Calculated properties

Calculations on Ba₃Ca₂SnS₆ (#5) with r²SCAN+rVV10+SOC yield an E_f of -2.12 eV per atom.

Calculations on Ga₂BP₃ (#36) (-1.5% strain applied along the [010] axis) with r²SCAN yield a lattice parameter along the a axis of 10.93 Å, a b-axis length of 6.185 Å, a lattice parameter c of 5.959 Å, a ρ of 4.010 g/cc, an average distance from each atom to its closest neighbor of 2.099 Å and a min. P–1NN distance of 1.980 Å.

Calculations on InGa6As5Sb2 (Imm2) (at 4.5 GPa) with r²SCAN (remark: without LO-TO splitting) yield a highest Γ-point phonon frequency of 283 1/cm.

Calculations on CdMg4Se4Te (Imm2) with HSE06 yield a cell volume per atom of 28.1 Å^3/atom.

With PET-OMat-S (machine-learned potential), we obtain for Fe₅W₃ (#155) an isotropic shear modulus μ (Hill approximation) of 79.41 GPa, an E_VRH of 212.3 GPa, a C11 of 309.4 GPa, a C12 of 139.4 GPa, a C13 of 188.2 GPa and a C33 of 309.6 GPa.

Calculations on Y₃Fe₂Zn (#123) with HSE06 yield a total magnetic moment per atom of 0.90 μB/atom.

With r²SCAN, we obtain for Na₂SnGeCl₆ (#146) (-1.5% strain along [11̄00], no Poisson relaxation) a lowest zone-centre optic mode frequency (negative when imaginary) of 41.16 1/cm, a mean electronic dielectric constant ε_∞ of 2.872 and a long-wavelength index of refraction (isotropic average) of 1.695.

With PET-OMat-S (machine-learned potential), we obtain for Rb2TlInTe2 (Pm) an isotropic shear modulus μ (Hill approximation) of 3.57 GPa, an E_VRH of 9.67 GPa, a frequency of the highest optical mode at Γ in the computed cell of 114.4 1/cm, a Poisson's ratio (Voigt–Reuss–Hill average) of 0.355, a longitudinal sound velocity v_l (polycrystalline) of 1.845 km s⁻¹ and an isotropic aggregate V_S of 0.876 km s⁻¹.

Calculations on HfCu₃S₄ (#121) with vdW-DF3-opt2 yield an E_f of -0.73 eV per atom.

With WC, we obtain for Sc₂CoIn (#123) (-1.5% (100) biaxial strain, out-of-plane dimension fixed) a total magnetic moment per atom of 0.17 μB/atom.

With HSEsol, we obtain for Al7PSb6 (I-4m2) a calculated min. direct gap of 1.425 eV.

Calculations on SiGeS₂Se₂ (#164) with r²SCAN+rVV10 (remark: without LO-TO splitting) yield a highest Γ-point phonon frequency of 528 1/cm.